Simulation summary

With PBEsol on HSE06 geometries, we obtain for a copper–gallium defect pair (Cu_Zn–Ga_Zn) in B4 ZnO (charge +1, spin 1/2, about C1 symmetry, nucleus: Zn with 4 O at 1.96 to 1.99 Å, 3.17 Å from the atom with the most spin) a C_Q(⁶⁷Zn) of -3.76 MHz and an integrated spin magnetization in the atom's Voronoi volume of 0.004 electrons. Calculations on the etch step CF3I(g) → CF2 (near the surface, with no covalent bond to it) + F (on 1 Si) + I (on 1 C and 1 Si) (CF3I breaking its C-I bond) on clean (112̄0) surface of 4H-SiC (1.07 nm² cell) with HSE06-D3(BJ)//r2SCAN+rVV10 (remark: not checked against measurements) yield an E_ads before reaction (negative = bound) of -1.16 eV and a ΔE from the separated reactants to the product of -1.64 eV. With rev-vdW-DF2, we obtain for the reaction Ti(CH3)Cp2* → Ti(CH3)(Cp)* + (Cp)* on Si/Ti-terminated Ti5Si3(0001) (remark: this method puts whole depositions too far uphill; the program warned about an electronic state; an adsorbate's ring lies on the surface, and has nearly left its metal) a reaction energy E_rxn, non-interacting separate adsorbates of -0.27 eV. Calculations on a single Ni adatom at a close-packed step of Cu(100) with r2SCAN+rVV10 yield a first-neighbour Cu distance at the step foot of 2.33 angstrom, a Bader atomic charge at the step foot of -0.06 e and an absolute value of the Hirshfeld magnetic moment at the step's foot of 0.24 μ_B. Calculations on the AlN(0001) surface precovered with 3/4 ML OH and 1/4 ML H₂O atop Al, with 6.0 HCl per nm² then adsorbed (1.00 nm² cell) with r2SCAN+rVV10 (remark: a rebuilt layer, which a real surface needn't reach; the polar slab has an unscreened field; the starting surface has a lower form) yield a pre-modification mean Bader charge, lifted surface O bonded to 1 added H of -1.43 e and a mean q_Bader(O) after modification, lifted surface O bonded to 1 added H atoms of -1.23 e. With r2SCAN on HSE06 geometries, we obtain for a boron–vacancy defect pair (B_Ga–V_Ga) in zinc-blende GaAs (charge -2, spin 1/2, about Cs symmetry, nucleus: As with 4 Ga at 2.45 to 2.48 Å, 3.97 Å from the atom with the most spin, mean of 2 alike) an arsenic-75 quadrupolar coupling constant C_Q of 9.38 MHz and an integrated spin magnetization in the atom's Voronoi volume of 0.043 electrons. With HSE06 on r2SCAN geometries, we obtain for the recoil ejection of Cl from the surface of chlorine-modified germanium (100) (starting surface: clean, p(2×2) asymmetric dimers, amount added: 1.6 atoms/nm²) (kick along the outward normal to the Cl atom, which has 1 Cl-Ge bond to the surface and is outermost, 1.28 nm² cell at 0 K) (remark: the same calculation in r2SCAN missed its lab check on differences between elements' cohesive energies) a neutral Cl removal energy at frozen geometry of 3.62 eV. Calculations on the etch step (*O)2SiF(OH) + HF(g) + H2O(g) → (*O)2SiF2 + H2O(g) + H2O(g) (HF replacing OH, with H2O as the proton's relay) on hydroxylated (0001) surface of α-quartz SiO₂ with 9.7 geminal Si-OH groups per nm² (1.44 nm² cell) with transition-state theory on r2SCAN+rVV10 (remark: this method missed its lab check on barriers; the products lie above the transition state) yield a log10 k (k in s⁻¹, reaction from the adsorbed state, 25 °C) of -1.1, a log10 k (k in s⁻¹, reaction from the adsorbed state, 250 °C) of 4.7 and a log10 k (k in s⁻¹, reaction from the adsorbed state, 600 °C) of 7.8. Calculations on the reaction 2 Ni(acac)2(g) + 7 Al(C2H5)3(g) → Ni2Al3(s) + 4 Al(C2H5)2(acac)(g) + 13 C2H4(g) + 13/2 H2(g) (acac: acetylacetonate) with optB88-vdW//rev-vdW-DF2 (remark: this method missed its lab check, putting depositions too far uphill) yield a ΔE_el for the reaction of -0.72 eV, a reaction Gibbs energy at 200 °C with all gaseous species at partial pressures of 1 bar of -10.97 eV, a reaction Gibbs energy at 300 °C with all gaseous species at partial pressures of 1 bar of -12.75 eV and a reaction Gibbs energy at 400 °C with all gaseous species at partial pressures of 1 bar of -14.51 eV. With r2SCAN on HSE06 geometries, we obtain for a platinum atom occupying a titanium lattice site in tetragonal SrTiO₃ (charge -1, spin 1/2, about C1 symmetry, nucleus: O with 1 Ti at 1.81 Å, 1 Pt at 2.17 Å and 3 Sr at 2.53 to 2.91 Å, 2.17 Å from the atom with the most spin) (remark: some of the distortion may be the host's own) a quadrupolar coupling constant χ of oxygen-17 of -3.44 MHz and an integrated spin magnetization in the atom's Voronoi volume of 0.111 electrons. With PW6B95-D3(BJ)//ωB97X-D3(BJ), we obtain for the reactant complex of the gas-phase ligand exchange Rh(MeCp)(chd) + AlCl3 → Rh(chd)Cl + Al(MeCp)Cl2 (singlet; chd: 1,3-cyclohexadiene) (remark: not checked against measurements) an enthalpy change from the free reactants at 298 K of -81.4 kJ mol⁻¹. With r2SCAN+rVV10, we obtain for an Al atom (bonded to 3 C, and to N of the surface) of intact adsorbed AlMe3 on NH-terminated TiN(111) (1 ML of NH on the sites of the next N layer) (coverage 1.08 per nm²) (remark: an idealized termination) a shortest Al-C bond distance of 2.00 angstrom, a largest bond length d(Al–C) of 2.01 angstrom, an adsorbate–surface Al–N bond length of 2.04 angstrom and a vertical position with respect to the top non-H surface atom prior to adsorption of 2.2 angstrom. With optB88-vdW on rev-vdW-DF2 geometries, we obtain for an ordered monolayer of the alcohol C10H5F17O (R-OH → RO* + ½ H2, R = 1H,1H,2H,2H-perfluorodecyl) on clean W(110) (2.36 molecules per nm², 1 per cell) (remark: not checked against measurements; noisy by about 0.05 eV) a φ (uncoated substrate) of 5.06 eV. Calculations on the etch step PF3(g) → F (on 2 Ga) + PF2 (on 1 Ga and 1 O), with the surface's Ga-O parted (PF3 breaking its P-F bond) on bare β-Ga2O3(010) (1.37 nm² cell) with r2SCAN+rVV10 (remark: the saddle covers only a later part of the step; the surface is metastable, as it has a lower form; charges from the smooth valence density) yield a total Bader charge Q of the gas-derived atoms in the TS structure of 0.19 e. Calculations on Cl diffusion in fcc Au (bulk) with DFT (r2SCAN) (remark: this method missed its lab check) yield a sum of migration energy and any defect formation energy of 0.74 eV. With DFT (r2SCAN), we obtain for an O atom (bonded to 3 Ga; 2.44 Å from the defect) at an O vacancy (charge 0; the missing O was bonded to 2 Ga and 1 Zn; nearest metals Ga at 1.4 Å, Zn at 1.7 Å, Ga at 1.8 Å, Zn at 3.3 Å and Ga at 3.5 Å) in a-GaZnO (Ga:Zn = 2:1) (remark: not checked against measurements; a learned potential made the glass; with the core hole its sign may differ) an initial-state O 1s core-level shift (CLS) from the mean O binding energy in the defect-free film of 0.01 eV and an O 1s binding energy shift without final-state effects, relative to the same atom in the absence of the defect of 0.01 eV. Calculations on Al on Zr's site next to interstitial H in HfZrO4 (Pc) (polar orthorhombic phase, Hf and Zr in alternate (001) planes, charge +1, spin 1/2, about C1 symmetry, nucleus: O with 1 H at 0.98 Å, 1 Al at 1.93 Å, 1 Hf at 2.37 Å and 1 Zr at 2.61 Å, 2.76 Å from the atom with the most spin) with r2SCAN on HSE06 geometries (remark: a lower, rearranged state exists; in a test radical the isotropic part was over 25% off the all-electron value) yield an isotropic ¹⁷O hyperfine constant A_iso of -6.42 MHz and a uniaxial hyperfine constant b of the oxygen-17 nucleus (A∥ = a + 2b) of -4.20 MHz. Calculations on a short-circuited IrO₂(100)/Hf₀.₅Zr₀.₅O₂(001)/IrO₂(100) capacitor with a polar Pca2_1 film and O-terminated electrodes (8 cation planes thick, ordered alloy, rutile IrO2 strained to fit the film, abrupt single-domain model, polarization counted from cubic fluorite, with 1 O added for each outermost cation at its top interface, polarized toward the top interface) with PBEsol on r2SCAN+rVV10 geometries (remark: not checked against measurements; the reference film became distorted at an interface; includes any change in the interface's reconstruction) yield an energy relative to the stoichiometric interface (O₂ reference at 0 K, uncorrected) of -0.33 eV per O added. With r2SCAN on r2SCAN+rVV10 geometries, we obtain for a freestanding (101)-oriented tetragonal Hf₀.₅Zr₀.₅O₂ (P42/nmc) thin film with a thickness of 6 cation layers (indexed on a 3.6 × 3.6 × 5.2 Å cell, Hf and Zr in alternate planes, with 2 H2O taken up on each face, doped with 1 La for Hf and 1 interstitial H per 45 Å² cell, dopants in the middle layers) (remark: not checked against measurements) a solution energy with chemical potentials set by H₂O, hexagonal La₂O₃ and monoclinic HfO₂ of -0.105 eV per La. Calculations on a Zn atom (bonded to 4 O; 2.98 Å from the defect) at interstitial H (charge +1; as a hydroxyl; nearest metals Ga at 2.5 Å, In at 2.6 Å, In at 2.7 Å, In at 2.8 Å and In at 2.8 Å) in amorphous In-Ga-Zn oxide (In:Ga:Zn = 3:2:1) with DFT (r2SCAN) (remark: such values missed their lab check; a learned potential made the glass) yield a QCC C_Q for Zn-67 of 23.2 MHz and a η_Q of 0.65. Calculations on the F-43m phase of InP with Sc-for-In substitution at 6.25% of the In positions (doping level 1.2×10²¹ cm⁻³) (periodic array of neutral dopants, at the undoped r2SCAN+rVV10 lattice, no spin-orbit coupling) with HSE06 on r2SCAN geometries (remark: not checked against measurements) yield a band centre of the lowest Sc d band within the conduction band, measured from the valence band maximum of 2.82 eV, a bottom of the lowest-lying scandium d band within the conduction band, with respect to the VBM of 2.52 eV, a top of the lowest Sc d level in the conduction band above the valence band edge of 3.05 eV, a filling fraction of the lowest-lying Sc d state in the conduction band of 0.0 % and a Sc site-projected fraction of the lowest Sc d-like CB state of 48 %. Calculations on a carbon–carbon defect pair (C_Al–C_O) in sapphire (Al₂O₃) (in its lowest form at each charge) with DFT (r2SCAN) (remark: not checked against measurements) yield an Ω_rel at q = 0 of 3.0 Å^3. With hybrid DFT (HSE06), we obtain for N on O's site next to P on Si's site in HfSiO4 (I41/amd) (charge +1, spin 1/2, about Cs symmetry, nucleus: N with 1 P at 1.63 Å and 2 Hf at 2.24 to 2.32 Å, part of the defect and with the most spin) a ¹⁴N HFC principal value A_ii (lowest in magnitude) of -13.3 MHz, a ¹⁴N HFC principal value A_ii (second largest in magnitude) of -14.8 MHz, a principal ¹⁴N hyperfine coupling constant of largest magnitude of 102 MHz and a core spin-polarisation contribution to the ¹⁴N Fermi contact term of -38.3 MHz. Calculations on the band of the scissor of NH2 bonded to Hf and Si (one mode per cell) at the reacting site after the step N-H* + HfCl4 → N-HfCl3* + HCl on NH₂/H-terminated Si(100)-(2×1) (one of each per dimer, all NH₂ on the same side of the dimer row) (1.2 nm² cell) with rev-vdW-DF2 (remark: not checked against measurements; the product may have lower forms) yield a per-cell infrared absorption intensity for light polarized normal to the surface of 1.4 km/mol.